{"compound": "Mo2Ni3Si Laves phase", "method": "r2SCAN", "bulk modulus [GPa]": 263}
{"compound": "monoclinic BiPa2S6", "space_group": "C2/m, No. 12", "method": "r2SCAN+rVV10", "density [g/cm³]": 6.78, "energy above competing phases [meV/atom]": 77, "cohesive energy [eV/atom]": 5.22, "states at Fermi level [per eV per atom]": 0.31}
{"compound": "tetragonal Ti4Mn3Al", "space_group": "P4/mmm, No. 123", "method": "r2SCAN", "remark": "the magnetic order is undecided", "net magnetic moment [μB per atom]": 0.2}
{"compound": "orthorhombic Ti3BO", "space_group": "Cmcm, No. 63", "system": "(132) face", "method": "r2SCAN", "surface energy [J/m²]": 2.4}
{"compound": "tetragonal Si3O4N2H2", "space_group": "I-42m, No. 121", "method": "r2SCAN", "shear modulus [GPa]": 28, "Young's modulus [GPa]": 61}
{"compound": "tetragonal tungsten digermanide (WGe2)", "space_group": "I4/mmm, No. 139", "system": "(110) face", "method": "r2SCAN", "surface energy [J/m²]": 1.9}
{"compound": "Ca3NbO5", "space_group": "P63/mmc", "method": "r2SCAN", "density [g/cm³]": 3.79, "energy above competing phases [meV/atom]": 296, "cohesive energy [eV/atom]": 5.86, "states at Fermi level [per eV per atom]": 0.37}
{"compound": "BaReO3", "space_group": "Pm-3m", "method": "HSE06", "volume [Å³ per atom]": 13}
{"compound": "trigonal MnWO4(SeO3)", "space_group": "P-3, No. 147", "method": "r2SCAN+U+rVV10", "density [g/cm³]": 5.95, "energy above competing phases [meV/atom]": 65}
{"compound": "SrCuC", "space_group": "C2/m", "method": "r2SCAN", "net magnetic moment [μB per atom]": 0.0}
{"compound": "monoclinic Fe3ScO6", "space_group": "C2/c, No. 15", "method": "HSE06", "computed band gap [eV]": 3.3}
{"compound": "tetragonal LaMnCoSi2", "space_group": "P4/nmm, No. 129", "method": "r2SCAN", "formation energy [eV per atom]": -0.6}
{"compound": "hexagonal KHgAs", "space_group": "P6_3/mmc, No. 194", "system": "(11-20) face", "method": "r2SCAN+rVV10", "surface energy [J/m²]": 0.5}
{"compound": "Cr2GaGe", "space_group": "I4/mmm", "method": "r2SCAN", "formation energy [eV per atom]": 0.0}
{"compound": "CaMnTiN3", "space_group": "Cmcm", "method": "r2SCAN", "density [g/cm³]": 4.28, "energy above competing phases [meV/atom]": 226, "cohesive energy [eV/atom]": 5.12, "states at Fermi level [per eV per atom]": 0.11}
{"compound": "orthorhombic rhenium dioxide", "measured": "formation enthalpy = -449 kJ/mol (orthorhombic, 298 K)", "method": "r2SCAN+rVV10", "formation energy [eV per atom]": -1.7}